{"compound": "La2Si2O7", "space_group": "Fd-3m", "system": "-0.8% uniaxial strain along [001]", "method": "DFT-PBE", "remark": "without LO-TO splitting", "ω_max(Γ) [cm⁻¹]": 652}